DFT results

LDA (VWN) run on samarium rhodium silicide (SmRh2Si2) (Fmmm, no. 69) finished: calculated band gap E_g = 0.0 eV